Calculated properties

Fr2Na2SeTe (Imma, No. 74); r2SCAN; low-frequency dielectric constant 9